Simulation summary

Task: estimate the r2SCAN+U result for rhombohedral Na3Co(NO2)6 in No. 148.
Answer: valence-band hole effective mass within the ab plane 3.0 m_0 and m_h* (∥ c) 2.2 m_0

Q: What does r2SCAN+rVV10 give for IF7 in Aea2?
A: The m_h* (∥ c) is 5.7 m_0.

Q: What does r2SCAN+rVV10 give for monoclinic rubidium potassium sodium bromide RbKNa2Br4 in No. 10?
A: The hole effective mass at 9° from [101] is 2.9 m_0, the effective hole mass parallel to b is 3.5 m_0 and the hole effective mass at 11° from [10−1] is 3.7 m_0.

Q: What does r2SCAN meta-GGA give for monoclinic sodium uranium vanadium sulfide Na3UV2S6 in No. 12?
A: The effective hole mass parallel to b is 2.5 m_0, the hole effective mass along a* is 2.7 m_0 and the m_h* (∥ c) is 6.4 m_0.

Q: What does r2SCAN+rVV10 give for monoclinic SnSb4Se7 in No. 11?
A: The hole mass 12° off the bc-plane normal is 0.29 m_0, the effective hole mass parallel to b is 0.37 m_0 and the effective mass of holes at 12° to the c-axis is 0.77 m_0.

Q: What does r2SCAN+rVV10 give for KCaZnBr5 in C2/c?
A: The hole effective mass at 5° from [101] is 1.4 m_0, the effective hole mass parallel to b is 3.9 m_0 and the hole effective mass at 10° from [10−1] is 5.2 m_0.

Task: estimate the r2SCAN+rVV10 result for Tl4BrCl3 in Pmmm.
Answer: effective hole mass parallel to b 0.26 m_0, hole mass along the a-axis 0.66 m_0 and m_h* (∥ c) 1.1 m_0

Q: What does r2SCAN+rVV10 give for monoclinic Tl2TiCl4F2 in No. 12?
A: The hole effective mass along [10−1] is 0.69 m_0, the effective hole mass parallel to b is 2.3 m_0 and the valence-band hole effective mass at an angle of 24° to the reciprocal axis c* is 6.3 m_0.

Q: What does r2SCAN meta-GGA give for monoclinic barium lanthanum neptunium oxide Ba2LaNpO6 in No. 14?
A: The hole mass 19° off the bc-plane normal is 9.3 m_0 and the effective hole mass parallel to b is 10 m_0.

Task: estimate the r2SCAN meta-GGA result for orthorhombic ZnGaON in No. 26.
Answer: effective hole mass parallel to b 0.77 m_0, m_h* (∥ c) 1.9 m_0 and hole mass along the a-axis 3.5 m_0

Q: What does r2SCAN+rVV10 give for rhombohedral NaCmSe2 in No. 166?
A: The valence-band hole effective mass within the ab plane is 1.0 m_0 and the m_h* (∥ c) is 1.2 m_0.

Task: estimate the r2SCAN meta-GGA result for tetragonal Sr10Cu5W4MoO30 in No. 87.
Answer: valence-band hole effective mass within the ab plane 10 m_0 and m_h* (∥ c) 15 m_0

Q: What does r2SCAN+rVV10 give for monoclinic C3H5N5O3Zn in No. 9?
A: The effective hole mass parallel to b is 7.6 m_0, the hole mass along the a-axis is 9.6 m_0 and the m_h* (⊥ ab plane) is 28 m_0.

Q: What does r2SCAN meta-GGA give for tetragonal lutetium silver sulfide LuAgS2 in No. 141?
A: The valence-band hole effective mass within the ab plane is 0.40 m_0 and the m_h* (∥ c) is 2.9 m_0.

Task: estimate the r2SCAN+rVV10 result for trigonal SnIBr in No. 156.
Answer: valence-band hole effective mass within the ab plane 1.2 m_0 and m_h* (∥ c) 0.76 m_0

Q: What does r2SCAN+rVV10 give for BiMnSe2Cl in C2/m?
A: The hole mass along the a-axis is 0.45 m_0, the effective hole mass parallel to b is 0.53 m_0 and the m_h* (⊥ ab plane) is 5.6 m_0.

Task: estimate the r2SCAN+rVV10 result for Sc2Te3 in C2/m.
Answer: hole mass along the a-axis 0.27 m_0, effective hole mass parallel to b 0.29 m_0 and m_h* (⊥ ab plane) 0.40 m_0

Task: estimate the r2SCAN meta-GGA result for trigonal LaNpO2S in No. 156.
Answer: valence-band hole effective mass within the ab plane 12 m_0 and m_h* (∥ c) 30 m_0

Task: estimate the r2SCAN meta-GGA result for orthorhombic uranium neptunium oxide UNp2O6 in No. 71.
Answer: effective hole mass parallel to b 6.1 m_0, hole mass along the a-axis 12 m_0 and m_h* (∥ c) 28 m_0

Task: estimate the r2SCAN+rVV10 result for monoclinic C10H14F3NO3S in No. 4.
Answer: effective hole mass parallel to b 1.8 m_0 and valence-band hole effective mass at an angle of 4° to the reciprocal axis c* 22 m_0

Q: What does r2SCAN meta-GGA give for Rb2Pb2Ge2O7 in P-3m1?
A: The valence-band hole effective mass within the ab plane is 3.5 m_0 and the m_h* (∥ c) is 3.7 m_0.

Task: estimate the r2SCAN meta-GGA result for rhombohedral barium strontium rhenium oxide Ba2SrReO6 in No. 148.
Answer: valence-band hole effective mass within the ab plane 3.0 m_0 and m_h* (∥ c) 2.5 m_0

Q: What does r2SCAN+rVV10 give for C12H12FeO6 in P21/c?
A: The hole effective mass along [10−1] is 0.52 m_0, the effective hole mass parallel to b is 2.6 m_0 and the valence-band hole effective mass at an angle of 30° to the reciprocal axis c* is 44 m_0.

Task: estimate the r2SCAN+U result for triclinic lithium manganese fluoride Li2Mn3F8 in No. 2.
Answer: valence-band hole effective mass at an angle of 10° to the reciprocal axis c* 7.8 m_0 and hole mass 19° off the bc-plane normal 32 m_0

Q: What does r2SCAN+U give for monoclinic RaCr(AsO4)2 in No. 12?
A: The effective hole mass parallel to b is 7.0 m_0, the hole mass 8° off the bc-plane normal is 9.8 m_0 and the effective mass of holes at 8° to the c-axis is 36 m_0.

Task: estimate the r2SCAN meta-GGA result for KAc2NpO6(O2) in P2/m.
Answer: hole effective mass at 3° from [101] 3.4 m_0 and hole effective mass at 18° from [10−1] 19 m_0

Task: estimate the r2SCAN+rVV10 result for orthorhombic NbOF3 in No. 39.
Answer: m_h* (∥ c) 0.61 m_0 and hole mass along the a-axis 3.9 m_0

Q: What does r2SCAN+rVV10 give for triclinic C35H24N2O14Rh2 in No. 2?
A: The hole mass along the a-axis is 0.75 m_0.

Task: estimate the r2SCAN+rVV10 result for monoclinic PS2 in No. 5.
Answer: effective hole mass parallel to b 0.68 m_0, effective mass of holes at 9° to the a-axis 1.2 m_0 and valence-band hole effective mass at an angle of 9° to the reciprocal axis c* 7.5 m_0

Q: What does r2SCAN meta-GGA give for LiBaAcO3 in Cmcm?
A: The hole mass along the a-axis is 1.6 m_0, the m_h* (∥ c) is 2.8 m_0 and the effective hole mass parallel to b is 8.7 m_0.

Q: What does r2SCAN meta-GGA give for monoclinic cesium rubidium potassium fluoride CsRb3K2F6 in No. 12?
A: The hole effective mass along [10−1] is 1.6 m_0 and the hole effective mass along [101] is 47 m_0.

Task: estimate the r2SCAN+rVV10 result for monoclinic C10H13N3O7 in No. 4.
Answer: hole mass along the a-axis 5.6 m_0 and effective hole mass parallel to b 24 m_0